Within HSE06, tetragonal ordered Ba0.5Sr0.5Be2N2 (#140) is found to have a calculated bandgap of 2.16 eV.